Within r²SCAN, rhombohedral Rb8AuIn11 (R-3c) is found to have a formation energy from the elements of -0.24 eV/atom.

Within r²SCAN, Ta2Zn3Al14Ge (R-3m) is found to have a formation energy from the elements of -0.01 eV/atom.

monoclinic BeZn8As6 (P21) was studied in r2SCANh, where its formation energy from the elements equals -0.22 eV/atom.

Experimentally, BeH2 (phase not stated) has a formation enthalpy of -4.6 kcal/mol (298.15 K). Within rev-vdW-DF2, orthorhombic BeH2 (beryllium dihydride) (Cmce) is found to have a formation energy from the elements of 0.02 eV/atom.

triclinic K3Na2LiAsP17 (P1) was studied in HSE06, where its formation energy from the elements equals -0.35 eV/atom.

In experiments on ZrO2 (α, monoclinic, P21/c), the formation enthalpy is -263.04 kcal/mol (single crystal, 298.15 K). rutile-type zirconium(IV) oxide (P42/mnm) was studied in HSE06, where its formation energy from the elements equals -3.55 eV/atom.

trigonal Cu2B3N3I2 (P321) was studied in r2SCAN+rVV10, where its formation energy from the elements equals -0.89 eV/atom.

Within r²SCAN, tetragonal SrCa2LaIr (P4/mmm) is found to have a formation energy from the elements of -0.33 eV/atom.

orthorhombic LiTb2Ir2 (Immm) was studied in r2SCAN+rVV10, where its formation energy from the elements equals -0.71 eV/atom.

Within r²SCAN, Be4SiAs (Cmmm) is found to have a formation energy from the elements of 0.52 eV/atom.

Within r²SCAN, NaNiF3 (Cmcm) is found to have a formation energy from the elements of -2.58 eV/atom.

monoclinic Y4ZrRuRhN (C2) was studied in PBEsol, where its formation energy from the elements equals -0.79 eV/atom.

Te5Se (I4/mmm) was studied in r2SCAN+rVV10, where its formation energy from the elements equals 0.10 eV/atom.

triclinic Be12GeB6 (P1) was studied in r²SCAN, where its formation energy from the elements equals 0.02 eV/atom.

Within HSE06+D3, Cu2MgTe2 (R-3m) is found to have a formation energy from the elements of -0.48 eV/atom.

Measurements on P3N5 (phase not stated) find a formation enthalpy of -0.382 eV/atom (from red P). Within r²SCAN, alpha-phosphorus(V) nitride (C2/c) is found to have a formation energy from the elements of -0.42 eV/atom.